Ba2TeBr2 [R-3m] by PBEsol+D3(BJ) → theoretical band gap 2.50 eV